Calculated properties

## TiPtCuAu [I-4m2]
GGA-PBEsol results
volume per atom: 14.6 Å3/atom

## MnIr2Co [P4/mmm]
SevenNet-0 (machine-learned potential) results
volume per atom: 12.8 Å3/atom